C15H13Cl2NOS (P-1, #2) by r2SCAN+rVV10 -> distance to the convex hull 274 meV per atom, energy of cohesion 4.89 eV atom⁻¹, ρ 1.57 g/cm^3